We ran r2SCAN on La₅RhSn₂ (Pbam) and found that its La 5d partial density of states at the Fermi level per eV per La atom is 0.99, its La 4f partial density of states at the Fermi level per eV per La atom is 0.090, its Rh 4d partial density of states at the Fermi level per eV per Rh atom is 0.15, its Sn 5s partial density of states at the Fermi level per eV per Sn atom is 0.013 and its Sn 5p partial density of states at the Fermi level per eV per Sn atom is 0.25.

We ran r2SCAN+U on La₃CoO₇ (Cmcm) and found that its La 5d partial density of states at the Fermi level per eV per La atom is 0.012, its La 4f partial density of states at the Fermi level per eV per La atom is 0.015, its Co 3d partial density of states at the Fermi level per eV per Co atom is 0.20 and its O 2p partial density of states at the Fermi level per eV per O atom is 0.26.

We ran r2SCAN+rVV10 on Eu₂AgTe₄ (P4̄m2) and found that its Ag 4d partial density of states at the Fermi level per eV per Ag atom is 0.059, its Eu 5d partial density of states at the Fermi level per eV per Eu atom is 0.081, its Eu 4f partial density of states at the Fermi level per eV per Eu atom is 2.02, its Te 5s partial density of states at the Fermi level per eV per Te atom is 0.014 and its Te 5p partial density of states at the Fermi level per eV per Te atom is 0.29.

When Ti₂MnFe (Fm3̄m) is calculated with r2SCAN, the Ti 3d partial density of states at the Fermi level per eV per Ti atom is 0.81, the Mn 3d partial density of states at the Fermi level per eV per Mn atom is 1.24 and the Fe 3d partial density of states at the Fermi level per eV per Fe atom is 0.55.

We ran r2SCAN on BaMg₉Ga₂ (I4₁/amd) and found that its Ba 5d partial density of states at the Fermi level per eV per Ba atom is 0.95, its Ga 4s partial density of states at the Fermi level per eV per Ga atom is 0.10 and its Ga 4p partial density of states at the Fermi level per eV per Ga atom is 0.33.

We ran r2SCAN on ThCoGa (P-62m) and found that its Th 6d partial density of states at the Fermi level per eV per Th atom is 0.53, its Th 5f partial density of states at the Fermi level per eV per Th atom is 0.24, its Co 3d partial density of states at the Fermi level per eV per Co atom is 0.65, its Ga 4s partial density of states at the Fermi level per eV per Ga atom is 0.036 and its Ga 4p partial density of states at the Fermi level per eV per Ga atom is 0.38.

When Rh₃Au₂In₈ (Cmmm) is calculated with r2SCAN, the Rh 4d partial density of states at the Fermi level per eV per Rh atom is 0.49, the Au 5d partial density of states at the Fermi level per eV per Au atom is 0.092, the In 5s partial density of states at the Fermi level per eV per In atom is 0.076 and the In 5p partial density of states at the Fermi level per eV per In atom is 0.27.

When CuAl2Se4 (I-42m) is calculated with r2SCAN, the Cu 3d partial density of states at the Fermi level per eV per Cu atom is 0.98, the Al 3p partial density of states at the Fermi level per eV per Al atom is 0.036 and the Se 4p partial density of states at the Fermi level per eV per Se atom is 0.74.